A nearest-neighbor Naᵢ–Al_{Si} pair in α-quartz SiO₂ (P3₂21, trigonal) (charge +1, spin 1/2, about C1 symmetry, nucleus: Na with 6 O at 2.18 to 2.55 Å, part of the defect, 3.45 Å from the atom with the most spin) was studied in r2SCAN on HSE06 geometries (remark: HSE06, which gave the structure, may spread the hole too far; the isotropic part lacks core polarization), where its isotropic ²³Na hyperfine coupling a equals -0.06 MHz and its axial ²³Na hyperfine coupling b (A∥ = a + 2b) equals 0.33 MHz.